- the reaction Rh(CH2CHCH2)3* → Rh(CH2CHCH2)2(CH2CHCH)* + H* on Al/Rh-terminated RhAl(110): optB88-vdW//rev-vdW-DF2 (remark: the same calculation in rev-vdW-DF2 missed its lab check; the barrier may be too low, as DFT didn't follow the whole path) ETS − EIS, with the adsorbed reactant as initial state 0.61 eV, apparent activation barrier, referenced to the gas-phase reactant -0.21 eV
- gas-phase dissociative electron attachment e⁻ + Ru(NMe2)3 → Ru(NMe2)2 + NMe2⁻: PBE0-D3(BJ)//ωB97X-D3(BJ) (remark: not checked against measurements) thermochemical onset at 0 K 2.59 eV
- W single atom on pristine 1T-phase PtSe2 monolayer, free-standing: rev-vdW-DF2 on r2SCAN+rVV10 geometries (remark: the same calculation in r2SCAN+rVV10 missed its lab check; may not be converged) binding energy at the global-minimum site with respect to the free atom, positive if bound 6.01 eV, saddle-point energy for passing through, measured from the free-atom limit -5.09 eV
- amorphous phase of In-Ga-Zn-O with 1:3:2 cation stoichiometry, O atom (bonded to 1 In and 2 Ga; 2.66 Å from the defect) at interstitial H (charge +1; as a hydroxyl; nearest metals Ga at 2.4 Å, Ga at 2.5 Å, Ga at 2.5 Å, Ga at 2.7 Å and In at 3.2 Å): r²SCAN (remark: not checked against measurements; a learned potential made the glass; without the cell's charged background, about 0.2 eV higher per unit of positive charge; with the core hole its sign may differ) initial-state oxygen 1s core-electron binding energy minus its mean value in the film without defects 0.14 eV, O 1s BE shift (initial state only, same atom, defective minus pristine) 0.12 eV
- monoclinic zirconia (space group P2_1/c), silicon–hydrogen defect pair (Si_Zr–H_i), charge -1, C1 symmetry, local vibrational mode: the 3rd highest of 6: r²SCAN fractional contribution to the kinetic energy of the mode from one oxygen atom located 1.64 Å from the defect silicon 0.50, kinetic energy distribution (KED) fraction for the H atom in the defect 0.25, fractional contribution to the kinetic energy of the mode from one oxygen atom located 1.63 Å from the defect silicon 0.11, kinetic energy distribution (KED) fraction for the Si atom in the defect 0.10
- m-HfO2(001)/a-SiO2 heterostructure, O atom (bonded to 3 Si at 1.77 to 1.81 Å; 4.0 Å from the defect's centre; 4.0 Å into the amorphous SiO2 from the interface) at an O vacancy (charge +2; 3.5 Å into the amorphous SiO2 from the interface) in a stack: r2SCAN ΔSCF on HSE06 geometries (remark: atoms' shifts narrowly missed their lab check; one small model of the interface; includes a wider rearrangement of the stack; atoms move off their sites; not converged with the cell's size) O 1s core-level shift (CLS) referenced to the same atom in the defect-free cell 2.43 eV
- amorphous phase of In-Ga-Zn-O with 4:2:3 cation stoichiometry, O atom (bonded to 2 In and 2 Ga; 2.85 Å from the defect) at an O vacancy holding one H (charge -1; as H on metal; the missing O was bonded to 3 In and 1 Zn; nearest metals In at 2.2 Å, In at 2.2 Å, Zn at 2.3 Å, In at 2.3 Å and Ga at 3.2 Å): LAK on r2SCAN geometries (remark: such values missed their lab check; a learned potential made the glass; it may ionize in a larger cell; metals trap two of the electrons, and in HSE06 such forms are almost never as stable as charge +1) C_Q(¹⁷O) 2.89 MHz
- Si46N32C26H28 model of a-SiCN:H at 21 at% H, reaction Si-H + NH3 → Si-NH2 + H2 of one molecule with one Si-H bond, single typical site, bond length 1.47 Å, target Si coordination: 1 H, 2 N, 1 C, leaving H coordination: 1 Si: rev-vdW-DF2 on r2SCAN+rVV10 geometries (remark: not checked against measurements; the glass is a bond-switching model; this glass's gap and easiest reactions may be those of defects) pre-reactive complex energy relative to the separated reactants (free molecule and empty glass) 0.41 eV
- isolated Cu adatom on the bare RuAl(110) surface: transition-state theory on RPBE with rev-vdW-DF2's prefactor (remark: the same calculation in r2SCAN+rVV10 missed its lab check on barriers) k_hop per path along the easiest direction (T = 25 °C) 3.1e+06 s⁻¹, k_hop per path along the easiest direction (T = 100 °C) 3.8e+07 s⁻¹, k_hop per path along the easiest direction (T = 250 °C) 6.7e+08 s⁻¹, k_hop per path along the easiest direction (T = 400 °C) 3.3e+09 s⁻¹
- reaction RhCp(CO)2(g) + 5 (CH3)2NNH2(g) → Rh(s) + 5 CH3NCH2(g) + 5 HCN(g) + 2 CO(g) + 15/2 H2(g): CCSD(T) with measured sublimation enthalpies ΔHr at 298 K 6.00 eV
- alpha-Al2O3 (space group R-3c), P on O's site, net spin 0 μB at charge +5 and 1 μB at charge +4: HSE06 (remark: it has rearranged away from the named sites; an unsure charge correction; such values missed their lab check) emission bandwidth at 0 K for electron capture by a center of charge +5 0.69 eV
- NiAl(110) with a terrace F coverage of 1.1 nm⁻², etch step *Al + *F → AlF(g) (the Al is an adatom, and takes F from the terrace), cell area 0.92 nm²: RPBE//r2SCAN+rVV10 (remark: not checked against measurements; another form of the site takes a further ligand with no barrier) E_act 0.04 eV, barrier for the reverse step, starting from the adsorbed products 1.48 eV, overall barrier including desorption (largest rise from any state to a later one) 1.87 eV